Computed values

Experimentally, LaRhO3 (Pnma) has a band gap of 1.6 eV (perovskite, approximate value). HSE gives orthorhombic lanthanum rhodate a calculated band gap Eg of 2.15 eV.
HSE predicts that Ba(VO)2(AsO4)2 (Cc, monoclinic) (remark: from a coarse k-mesh) has a HSE06 mean altermagnetic band splitting of 0.001 eV.
r2SCAN+rVV10 predicts that Rh2SbTe6 (Pmn21) has a magnetization M of 0.00 μB/atom.
r²SCAN predicts that BeScON (Pca21, orthorhombic) has a mean sound velocity (Debye average) of 6.35 km/s, a maximum sound velocity over all directions of 10.68 km/s, a lowest elastic wave velocity along any direction of 4.29 km/s, a longitudinal acoustic impedance of the polycrystalline aggregate of 36.5 MRayl and a minimum lattice thermal conductivity at room temperature (Cahill model) of 1.69 W/(m·K).
r²SCAN predicts that AlB8 (Pm, monoclinic) has a magnetization M of 0.00 μB/atom.
r²SCAN gives SrCa4Si2 (Cm, monoclinic) an average volume per atom of 30.9 Å³/atom.
r2SCAN+rVV10 predicts that BeSn2N2 (P21) has an average volume per atom of 16.2 Å³/atom.
r²SCAN predicts that Ba5CuC2O2 (P2/m, monoclinic) has a crystallographic density Dx of 4.13 g/cm3, an energy above the convex hull of competing phases of 47 meV per atom, a crystal binding energy relative to isolated atoms of 4.61 eV/atom and an electronic density of states at the Fermi level N(EF) of 0.32 per eV per atom.
r2SCAN+rVV10 gives VMoO5F (P1, triclinic) a magnetization M of 0.00 μB/atom.
r2SCAN+U gives VB2O4 (C2/c, monoclinic) a crystallographic density Dx of 4.04 g/cm3 and an energy above the convex hull of competing phases of -21 meV per atom.
PBEsol+DMFT at 600 K with a fixed double counting predicts that K3CoSn4 (Pmmn) (double counting: fixed, bands: pbesol, kelvin: 600) has a magnetic-ion contribution to the states at the poorer edge of the DMFT gap (0 if there is no gap or a wide band sets it) of 0.00 %.
r²SCAN predicts that BaSrIn4 (Imm2, orthorhombic) has an average volume per atom of 31.3 Å³/atom.
GGA-PBEsol predicts that Sc5Hf3Ni8 (Pm-3m, cubic) has a modulus of rigidity of 50 GPa and a Young's modulus (Y) of 133 GPa.
PBEsol+DMFT at 600 K with a fixed double counting predicts that Sc3VFe5 (C2/c, monoclinic) (double counting: fixed, bands: pbesol, kelvin: 600) has a magnetic-ion contribution to the states at the poorer edge of the DMFT gap (0 if there is no gap or a wide band sets it) of 0.00 %.
r2SCAN+rVV10 predicts that Al2SnAs2 (P3m1) has a formation energy per atom of -0.45 eV/atom.
GGA-PBEsol gives Mg3MoN4 (P-1) a crystallographic density Dx of 4.59 g/cm3 and an energy above the convex hull of competing phases of 56 meV per atom.
r²SCAN predicts that Y3Fe2Co4Si6 (C2/m, monoclinic) has a bulk modulus of 133 GPa.
Experimentally, Na2Fe2O4 (phase not stated) has a formation enthalpy of -1330.5 kJ/mol (298 K). r²SCAN predicts that NaFeO2 (sodium ferrite) (R3, rhombohedral) has a formation energy per atom of -1.72 eV/atom.
r2SCAN+rVV10 predicts that Y2PtSe4 (P-1, triclinic) has a crystallographic density Dx of 6.75 g/cm3, an energy above the convex hull of competing phases of 122 meV per atom and a crystal binding energy relative to isolated atoms of 5.21 eV/atom.
r²SCAN gives the (130) face of CNCl (cyanogen chloride) (Pmmn, orthorhombic) a γ_surf of 0.04 J m-2.
r²SCAN gives TiVN2 (Pmmn) a maximum atomic magnetic moment μ_max of 1.46 μ_B, a magnetic polarization J of 0.00 T, a spin polarization ratio at the Fermi energy (absolute value) of 0.00 % and a magnetic energy difference ΔE = E_other − EFM (lowest-energy other order) of -165 meV per magnetic atom.
r²SCAN predicts that the CaBi2O6(2-1-12) surface (P-31m, trigonal) has a γ_surf of 0.91 J m-2.
r²SCAN predicts that MnZr3N5 (P1) has a magnetization M of 0.00 μB/atom.
r²SCAN gives Co2Rh (Fd-3m) a crystallographic density Dx of 10.17 g/cm3, an energy above the convex hull of competing phases of -14 meV per atom, a crystal binding energy relative to isolated atoms of 5.00 eV/atom and an electronic density of states at the Fermi level N(EF) of 0.62 per eV per atom.
r²SCAN predicts that the (102) surface of NbV5Au2 (P-4m2) has a γ_surf of 2.27 J m-2.
r²SCAN predicts that Co6InN3 (Cmmm, orthorhombic) (remark: the magnetic order is undecided) has a magnetization M of 1.07 μB/atom.
r²SCAN predicts that Fe9Sn (C2/m) has an average volume per atom of 12.6 Å³/atom.
r2SCAN+rVV10 gives La2Sn2O5 (Pnma, orthorhombic) a formation energy per atom of -2.75 eV/atom.
r²SCAN gives Ti6CrTe (Pm-3, cubic) a magnetization M of 0.00 μB/atom.
r²SCAN predicts that Mg2MnRuN4 (Cm) has a formation energy per atom of -0.57 eV/atom.
r2SCAN+rVV10 gives CuGaP (Amm2) (no spin) a formation energy per atom of -0.32 eV/atom.
r2SCAN+U predicts that ZnNiRhO4 (Imma, orthorhombic) has a maximum atomic magnetic moment μ_max of 1.56 μ_B, a magnetic polarization J of 0.16 T, a spin polarization ratio at the Fermi energy (absolute value) of 100 % and a magnetic energy difference ΔE = E_other − EFM (lowest-energy other order) of 42 meV per magnetic atom.